Compound	Symmetry	Functional	Remark	Cd₄S₂TeSe–Mg₄S₂TeSe mixing energy (Pm endmembers as reference) [meV/atom]
MgCd7S4Te2Se2	Pm	PW91	doubtful: it includes the strain energy of another functional's geometry	-0.473